Calculated properties

compound	symmetry	method	volume per atom [Å3/atom]
ErCoAgB2	I-4m2	PET-OMat-S (machine-learned potential)	12.6
gamma-tin nitride	-	PBEsol	13.2